transition-state theory on RPBE//r2SCAN+rVV10 gives the reaction WF5* → WF4* + F* (further dissociation; following WF6 → WF5* + F*; the grafted W is bonded to one Ge of the surface) on bare Ge(100), with buckled dimers (p(2×2)) (in-plane supercell area 1.28 nm²) (remark: not checked against measurements) a log10 k (k in s⁻¹) at 100 °C of 3.8, a log10 k (k in s⁻¹) at 200 °C of 5.7, a log10 k (k in s⁻¹) at 300 °C of 6.9 and a log10 k (k in s⁻¹) at 400 °C of 7.7. PBEsol on r2SCAN geometries gives a recoiling Sb atom in GaSb (F-43m) (bonded to 4 Ga, 144-atom cell at 0 K, kicked about 3° off [100], 52° from pointing at a bonded neighbour, on a line that passes 2.0 Å from the Ga atom 4.7 Å ahead, one trajectory after a recoil of 13.1 eV) (remark: not checked against measurements) a trajectory maximum of E_pot − E_pot(perfect crystal) of 9.27 eV. HISS gives F on O's site next to a vacancy of O in alpha-Al2O3 (R-3c) (net spin 0 μB at charge +3 and 1 μB at charge +2, in a metastable form at charge +3) (remark: the pair isn't bound at some charges) a configuration coordinate displacement ΔQ for the +3/+2 transition of 1.90 amu^½ Å and a maximum atomic displacement between charge states +3 and +2 of 0.20 angstrom. HSE06 at r2SCAN's lattice gives an yttrium-for-zirconium substitution next to a carbon-for-oxygen substitution in ordered Hf0.5Zr0.5O2 (Pc) (polar orthorhombic phase, Hf and Zr in alternate (001) planes, charge +1, at a 3-fold site of O, C1 symmetry, local vibrational mode: the only one) (remark: its lab check passed, but had no case like this) a vibrational frequency in the harmonic approximation of 947 1/cm.